DFT results

amorphous In-Ga oxide (In:Ga = 3:1), O atom (bonded to 3 In; 2.58 Å from the defect) at interstitial H (charge -1; as H on metal; nearest metals In at 1.8 Å, In at 2.2 Å, In at 2.5 Å, In at 3.0 Å and In at 3.1 Å) / HSE06 on r2SCAN geometries (remark: such values missed their lab check; a learned potential made the glass; usually not the lowest form at this charge) / oxygen-17 quadrupolar coupling C_Q 4.86 MHz
amorphous multicomponent oxide with In, Ga and Zn cations in a mole ratio of 3:1:1, H on metal at an O vacancy holding one H (charge -1; with two electrons trapped on metals) / DFT (r2SCAN) (remark: such values missed their lab check, which had only other elements; a learned potential made the glass; most sites may ionize in a larger cell; some sites include a lasting rearrangement of the glass; most sites are probably less stable than at charge +1) / ²H C_Q magnitude (mean of 9 sites) 0.061 MHz / minimum magnitude of the ²H quadrupolar coupling constant C_Q over 9 sites 0.041 MHz / ²H nuclear quadrupole coupling constant C_Q (absolute value, maximum over 9 sites) 0.089 MHz / SD (1σ) of abs(C_Q) for ²H over 9 sites 0.017 MHz
hydroxylated β-Ga<sub>2</sub>O<sub>3</sub>(010) with a terminal-OH coverage of 5.8 per nm² and a bridging-OH coverage of 5.8 per nm², reaction O-H* + ZnCl2 → O-ZnCl* + HCl (first ligand exchange), 1.37 nm² surface cell / ωB97M-V//r2SCAN+rVV10 (remark: not checked against measurements) / E<sub>rxn</sub> (separated products vs. separated reactants) -0.90 eV / ΔE<sub>rxn</sub> from the separated reactants to the adsorbed products, prior to desorption -1.28 eV / desorption energy of the gas-phase product 0.38 eV
wurtzite GaN, interstitial ruthenium diffusion, path: the lowest for long-range travel within one plane, charge +2 / DFT-PBEsol (remark: a change of spin could lower the barrier; not checked against measurements) / diffusion energy barrier 2.37 eV / volume of migration, defined as +∂E<sub>m</sub>/∂p 7.4 Å3 / slope of migration energy vs. tensile biaxial strain in the (001) plane 15 meV/% / smallest signed change in migration barrier per unit tensile strain over all orientations, uniaxial stress along [100] -15 meV/% / (∂E<sub>m</sub>/∂ε)_max over orientations, uniaxial stress along [100], tension positive 44 meV/%
amorphous SiO<sub>2</sub> film surface with an areal OH density of 4.1/nm², reaction O-H* + GaCl3 → O-GaCl2* + HCl, 1.45 nm² supercell / r2SCAN+rVV10 (remark: not checked against measurements; one patch of a glass that a learned potential made; the reference surface relaxed to a lower form; the slab has a lower form) / energy change of reaction from isolated reactants to adsorbed products -0.59 eV / reaction energy including product desorption, relative to the separated reactants -0.20 eV / E<sub>des</sub> of the gaseous product 0.40 eV
Hf<sub>2</sub>Si [I4/mcm], Hf<sub>i</sub> / RPBE (remark: the same calculation in r2SCAN missed its lab check on diffusion in compounds; a lower path may exist) / basal-plane migration energy 0.26 eV / Q⊥c (formation plus migration), stoichiometric crystal at 300 °C 7.40 eV / migration barrier along c 0.66 eV / Q∥c (formation plus migration), stoichiometric crystal at 300 °C 7.81 eV
Si<sub>0.5</sub>Ge<sub>0.5</sub>(100)(2×1) at 1 ML H coverage (one H on each dimer atom), reaction aniline → NHPh* + H* (by N-H scission, opening one of the surface's Si-Ge bonds), 1.22 nm² surface unit cell, gas-phase pressure of 10 Pa / transition-state theory on HSE06-D3(BJ)//r2SCAN+rVV10 (remark: r2SCAN+rVV10 missed its lab check on sticking probabilities; one random arrangement of the alloy; the product can fall back, so it assumes a further step that takes 1 s) / log10 of the net rate per site in s⁻¹ at 150 °C, ignoring competing reactions -7.0 / log10 of the net rate per site in s⁻¹ at 250 °C, ignoring competing reactions -8.1 / log10 of the net rate per site in s⁻¹ at 350 °C, ignoring competing reactions -8.9 / log10 of the net rate per site in s⁻¹ at 450 °C, ignoring competing reactions -9.5
C in place of one N atom in the top plane of the N-terminated ε-TaN(10-11) surface / r2SCAN+rVV10 on rescaled rev-vdW-DF2 geometries (remark: the same calculation in rev-vdW-DF2 missed its lab check on pure metals) / substitution energy (C taken from gaseous CH4 minus 2 H2, N returned to gaseous NH3 minus 3/2 H2) 2.86 eV
CClI + F⁺ + 2e⁻ channel in the electron ionization of gas-phase CFClI / CCSD(T)//ωB97X-D3(BJ) (remark: not checked against measurements) / 0 K thermochemical limit for the reaction 21.48 eV
electron-impact fragmentation of Mo(CO)₄(OH₂) gas into the anion Mo(CO)₃(OH₂)⁻ and the cation CO⁺ / r2SCAN-D4//ωB97X-D3(BJ) (remark: not checked against measurements) / 0 K thermochemical limit for the reaction 14.49 eV
Ta(N(CH<sub>3</sub>)<sub>2</sub>)3 on the Si termination of TaSi<sub>2</sub>(10-12) / rev-vdW-DF2 / q<sub>Bader</sub>(ads) -0.37 e / work function change upon adsorption at one adsorbate per 2.04 nm² -0.95 eV / highest harmonic wavenumber of the adsorbate 3026 cm-1
amorphous In-Ga oxide (In:Ga = 1:5), O atom (bonded to 2 In and 1 Ga; 3.99 Å from the defect) at an O vacancy (charge +2; the missing O was bonded to 1 In and 3 Ga; nearest metals In at 2.0 Å, Ga at 2.2 Å, Ga at 2.4 Å, Ga at 2.8 Å and Ga at 3.3 Å) / DFT (r2SCAN) (remark: such values missed their lab check; a learned potential made the glass; includes a lasting rearrangement of the glass) / oxygen-17 quadrupolar coupling C_Q 5.65 MHz / η<sub>Q</sub> 0.54